First-principles data

r²SCAN predicts that the (100) face of NaFeP (space group P4/nmm, no. 129) (d_slab = 11.3 Å) (remark: doubtful) has a net moment of 0.34 μB per atom. r²SCAN predicts that a substitutional oxygen impurity at the fluorine site (next to 1 Al) in Na2MgAlF7 (space group Imma, no. 74) (substituted fraction x = 1/28) has a substitution energy of 4.05 eV.